First-principles data

Crystal & Case & Method & Remark & Result \\
\hline
hydrogen-terminated silicon (100)-(2×1) with one hydrogen atom at each end of every dimer & band of the rock of CH3 bonded to Si (mixed with the antisymmetric Si-C stretch of CH3 bonded to Si; the 2nd highest in wavenumber of 3 such; 2 modes per cell) at the reacting site after the step Si-H* + SiMe3Cl → Si-SiMe3* + HCl, in-plane cell area of 1.2 nm² & r2SCAN+rVV10 & the product may have lower forms & lowest harmonic frequency in the band 741 cm-1; harmonic frequency ω of the band's highest-frequency mode 745 cm-1 \\
α-cristobalite SiO2(101) slab bearing 4.9 single silanols (≡Si-OH) per square nanometer of surface & band of the rock of CH3 bonded to Ga (3 modes per cell) at the reacting site after the step O-H* + GaMe3 → O-GaMe2* + CH4, in-plane cell area of 1.6 nm² & r2SCAN+rVV10 & such values missed their lab check in r2SCAN+rVV10; the product may have lower forms & lowest harmonic frequency in the band 712 cm-1; harmonic frequency ω of the band's highest-frequency mode 772 cm-1; band position in the harmonic approximation with the electric vector perpendicular to the surface 767 cm-1; infrared absorption wavenumber (harmonic approx., in-plane field) 740 cm-1 \\